crystal	space group	case	theory	surface energy [J m-2]
Mn3Co	Cmcm, orthorhombic	(131)-oriented surface	r²SCAN	2.2
MgSn2Bi2	Cmc21	(010) surface	r2SCAN+rVV10	0.3
TaCoP	Pnma, orthorhombic	(210)-oriented surface	r²SCAN	2.0
CaAl2Ge2O8	P-3	(10-10) surface	r²SCAN	1.1
Mn3Fe	Immm, orthorhombic	(112)-oriented surface	r2SCAN+rVV10	2.3
ordered Mg0.5Cd0.5Se	Pna2_1, orthorhombic	(100)-oriented surface	r2SCAN+rVV10	0.5
Zr2SnN	P63/mmc	(10-10) surface	r²SCAN	1.3
Y4Ga2O9	P2_1/c, monoclinic	(001)-oriented surface	r²SCAN	1.3